First-principles data

Within LDA, ordered AlAs0.25Sb0.75 (Amm2, No. 38) is found to have an electron effective mass m* of 0.09 mₑ.
Within WC, NaO2Rb5Te (P4/mmm, No. 123) is found to have an electron effective mass m* of 0.35 mₑ.
Within HSE06, Bi2Ni (C2/m, No. 12) (at 1.5 GPa) (remark: without LO-TO splitting) is found to have a maximum zone-center phonon frequency (no LO-TO splitting) of 211 1/cm.
PbSnTeSe (P21/m) (+2.4% shear strain between [100] and [010]) was studied in PBEsol (remark: without LO-TO splitting), where its maximum zone-center phonon frequency (no LO-TO splitting) equals 124 1/cm.